Calculated properties

We ran HISS on a V(O) center in InGaZnO₄ (space group P2/m) (cation-ordered structure, O site coordinated by 3 In + 1 Zn, average distance 2.12 Å, total magnetic moment 0 μB for q = +2 and 1 μB for q = +1, metastable configuration for q = +2) (remark: one charge is never the lowest (negative U); such values missed their lab check) and found that its lattice relaxation energy in charge state +2, starting from the relaxed structure of charge state +1 is 1.13 eV, its dimensionless Huang–Rhys coupling constant S for the defect relaxing in charge state +2 from its charge +1 geometry is 46, its effective phonon energy ħΩ in charge state +2, along the +2/+1 configuration coordinate is 21 meV, its effective phonon energy ħΩ in charge state +1, along the +2/+1 configuration coordinate is 20 meV and its emission linewidth at 0 K for hole capture by the +1 charge state is 0.45 eV.
When N₂H₄ adsorbed on O-precovered Ru(0001) with 11.8 O atoms per nm² (surface cell area 1.02 nm²) is calculated with rev-vdW-DF2 (remark: this method missed its lab check on clean surfaces), the chemisorption or physisorption energy (negative if bound) is -1.44 eV and the change in adsorbate binding energy from the clean surface (positive = weakened, negative = strengthened) is 0.30 eV.
We ran RPBE at r²SCAN's lattice on V(Si)–Hᵢ in diamond cubic Si (space group Fd3̄m) (charge +1, C3v symmetry, local vibrational mode: the 2nd highest of 2, a bend or wag of H across its bond to Si, 2-fold degenerate) and found that its ω_harm (64-site cell, 1 k-point) is 597 cm⁻¹.
When the reaction MoO2Cl2 → MoO2Cl2* (in which the surface's O-Si bond parts) at a full inhibitor layer of butanethiol (bound by BuSH → C4H9S* + H*; 0.7 per nm²) on a-SiO₂ in the dried state (surface concentration of free OH: 1.4/nm²) with Si sites that are strained and exposed (lateral cell area 1.45 nm², under 10 Pa of gas) is calculated with transition-state theory on r²SCAN+rVV10 (remark: not checked against measurements; an unconfirmed saddle; one patch of a glass that a learned potential made; the slab has a lower form; with estimated vibrations), the Arrhenius activation energy of the surface reaction starting from the adsorbed state at 400 °C is 0.14 eV, the log10(A / s⁻¹) for the reaction from the adsorbed state at 400 °C is 11.8, the common logarithm of the forward reaction rate coefficient (per second, from the adsorbed state) at 400 °C is 10.7, the common logarithm of the rate coefficient for the reverse process (per second) at 400 °C is 5.2 and the log10(forward TOF / s⁻¹) at 400 °C, without the back reaction is 2.8.